Calculated properties

ZnLiSb (space group No. 216) by r2SCAN meta-GGA => distance between the nearest lithium and antimony atoms 2.75 Å, distance between the nearest zinc and antimony atoms 2.75 Å
Sn2SbTe (space group No. 166) by r2SCAN+rVV10 => distance between the nearest tin and antimony atoms 3.04 Å, distance between the nearest tin and tellurium atoms 3.15 Å
FeHfSi2 (space group No. 71) by r2SCAN meta-GGA => distance between the nearest iron and silicon atoms 2.32 Å, d_NN(Si–Si) 2.33 Å, distance between the nearest hafnium and silicon atoms 2.70 Å
C6H6CoN8O4 (space group No. 15) by r2SCAN+rVV10 => distance between the nearest carbon and hydrogen atoms 1.08 Å, distance between the nearest carbon and oxygen atoms 1.25 Å, d_NN(N–N) 1.29 Å, distance between the nearest carbon and nitrogen atoms 1.32 Å, distance between the nearest cobalt and oxygen atoms 2.05 Å